Computed values

Calculations on K2AgGaF6 (Fm-3m, no. 225) with WC yield an atomic volume of 16 Å³ per atom.